Simulation summary

Q: What does r²SCAN give for the (001) surface of Ca5Ge3 (I4/mcm)?
A: The surface energy per unit area is 0.89 J m-2.

Q: What does r²SCAN give for Zr3NiGe2 (Pnma, #62)?
A: The total magnetic moment per atom is 0.00 μB per atom.

Q: What does HSE give for Ba3Sc2F12 (P4/mbm, #127)?
A: The calculated energy band gap is 8.61 eV.

Task: estimate the r²SCAN result for Ta2GaC MAX phase (0001) (P63/mmc, #194).
Answer: ΔE_H* (r2SCAN) -1.195 eV

Task: estimate the HSE result for LaTeCl (Pnma, #62).
Answer: calculated smallest direct gap 1.54 eV

Task: estimate the r²SCAN result for dilute-limit S incorporation in V8C7 (P4332, #212).
Answer: solution energy of S on the C site 1.34 eV, E_sol(S_C) at the solubility limit 2.77 eV and relaxation volume of S on the C site 9.6 Å3

Q: What does r²SCAN+rVV10 give for tetragonal TlInTe2 (I4/mcm, #140)?
A: The density is 7.27 g/cc, the formation energy ΔE_cp relative to the most competing phases is -82 meV/atom and the E_coh per atom is 2.98 eV per atom.

Q: What does HSE give for ScHCl2 (P63/mmc, #194)?
A: The calculated smallest direct gap is 4.18 eV.